DFT results

Crystal, Space group, Functional, ΔEf [eV atom⁻¹]
eta-Hf3N2, R-3m, DFT-r2SCAN, -1.61